DFT results

Q: What does r²SCAN+rVV10 give for the band of the O-H stretch of hydrogen-bonded OH bonded to Si (the highest in wavenumber of 3 such; one mode per cell) at the reacting site after the step O-H* + SiMe2(NMe2)2 → O-SiMe(NMe2)2* + CH4 on amorphous SiO$_{2}$ with a surface OH density of 4.1 nm⁻² (computational cell 1.5 nm² in area) (remark: such values missed their lab check in r2SCAN+rVV10; one small patch, and a learned potential made the glass; the product may have lower forms)?
A: The ω$_{harm}$ is 3458 cm⁻¹ and the harmonic vibrational frequency upon H-to-D isotopic substitution is 2518 cm⁻¹.

Q: What does r²SCAN+rVV10 give for the band of the antisymmetric Ge-H stretch of GeH3 bonded to Si (mixed with the antisymmetric Ge-H stretch of GeH3 bonded to Ge; 2 modes per cell) at the reacting site after the step Ge2H6(g) → GeH3* + GeH3* (at neighbouring atoms of two dimers in one row (bare Si and bare Ge)) on Si(001)-(2×1) surface terminated with hydrogen except at the reaction site (computational cell 2.4 nm² in area) (remark: the product may have lower forms)?
A: The mean harmonic wavenumber weighted by IR intensity is 2144 cm⁻¹, the Morse-estimated fundamental ν$_{01}$ is 2067 cm⁻¹ and the harmonic vibrational frequency upon H-to-D isotopic substitution is 1529 cm⁻¹.

Task: estimate the HSE06 at r²SCAN's lattice result for a beryllium atom occupying a silicon lattice site complexed with an interstitial oxygen atom in 4H-SiC (space group P6$_{3}$mc) (4H polytype, charge -2, Cs symmetry, local vibrational mode: the highest of 5, mainly a stretch of C-O).
Answer: harmonic vibrational wavenumber 1227 cm⁻¹

Q: What does PBEsol give for the band of the antisymmetric deformation of CH3 bonded to Si (4 modes per cell) at the reacting site after the step N-H* + SiMe3(NMe2) → N-SiMe2(NMe2)* + CH4 on β-phase Si$_{3}$N$_{4}$ (0001) surface with areal densities of 6.0 NH$_{2}$/nm² and 6.0 NH/nm² (computational cell 1.5 nm² in area) (remark: such values missed their lab check in r2SCAN+rVV10; the product may have lower forms)?
A: The mean harmonic wavenumber weighted by IR intensity is 1387 cm⁻¹.